Calculated properties

crystal & symmetry & system & functional & remark & result \\
\hline
P on W's site in amorphous W4N & - & mean over sites & PBEsol on r2SCAN geometries & not checked against measurements; a learned potential made the glass & substitution energy (against bulk P and bulk W) -0.71 eV \\
HfZrO$_{4}$ & Pc & vacancy–H defect pair (V$_\text{O}$–H$_\text{i}$), O site, CN = 2 Hf + 2 Zr, ⟨d⟩ = 2.19 Å, M = 0 μB (q = -1) and 1 μB (q = -2), metastable geometry for q = -2 & DFT (r2SCAN) & one charge would lose its carrier to a band; from an extrapolated curve; such barriers missed their lab check, and real ones can be far lower & classical capture barrier from the configuration-coordinate curves (electron capture at charge -1) 0.15 eV; Marcus capture barrier (electron capture at charge -1) 0.17 eV \\
low-density amorphous structure of InGaZnO$_{4}$ at 5.24 grams per cubic centimetre & - & H atom (neighbours Ga at 1.53 Å (which has 3 O); nearest O at 2.36 and 2.53 Å) at an O vacancy with one H 3.9 Å away (charge -1; as H on metal; the missing O was bonded to 2 In and 1 Ga; the metals nearest to the vacant site are In at 1.6 Å, In at 2.0 Å, In at 2.9 Å, In at 3.5 Å and Ga at 3.5 Å) & LAK on r2SCAN geometries & such values missed their lab check, which had only other elements; a learned potential made the glass; metals trap two of the electrons, and in HSE06 such forms are almost never as stable as charge +1 & quadrupole coupling C_Q of ²H 0.090 MHz; field-gradient asymmetry η 0.10 \\
CoSi$_{2}$ & Fm$\bar{3}$m & (111) cleavage through a layer of substitutional Ni on Co sites, fluorite prototype, 2.05 Ni/nm² or 1 per 4 primitive cells in the plane, uncharged cell, cleavage between planes with d = 1.53 Å, Si outermost on both fracture surfaces & DFT (r2SCAN) & not checked against measurements & change in the rigid work of separation per Ni atom (from the pure crystal's) -0.22 eV; peak traction (in rigid separation) 30.4 GPa; relative change in the peak traction (from the pure crystal's) -1.1 % \\